| Compound | Space group | Theory | Enthalpy of formation [eV/atom] |
|---|---|---|---|
| Mn3Ni2PdAs3 | Imm2, orthorhombic | r2SCAN meta-GGA | -0.4 |
| DyNi4In | F-43m, cubic | DFT (PBE) | -0.4 |
| ScB2CO6 | P1, triclinic | r2SCAN meta-GGA | -2.5 |
| Au2Sn3Sb | R-3 | r2SCAN meta-GGA | -0.1 |
| PdSbSe | P2_13, cubic | DFT (PBE) | -0.4 |
| NaTiF5 | P-1, triclinic | r2SCAN+rVV10 | -3.5 |
| LiSrBe3F9 | R3, rhombohedral | r2SCAN meta-GGA | -3.6 |
| Li7BiO6 | R3, rhombohedral | r2SCAN meta-GGA | -1.8 |